Simulation summary

With r2SCAN+rVV10, we obtain for Sb2O3 [Iba2, no. 45] a net magnetization of 0.00 μ_B/atom.
With r2SCAN+rVV10, we obtain for CsHg5Cl11 [C2/m, no. 12] a net magnetization of 0.00 μ_B/atom.
Calculations on RbNbO(AsO4)Cl [P4/nmm, no. 129] with r²SCAN yield a net magnetization of 0.00 μ_B/atom.
With r²SCAN, we obtain for NaCuSc2S4 [R3m, no. 160] a net magnetization of 0.00 μ_B/atom.